* Ba3LaZr2Ti2N8 [Pm, no. 6]: r2SCAN+rVV10 E_form -1.62 eV per atom
* Bi2Te [P-3m1]: r2SCAN E_form 0.01 eV per atom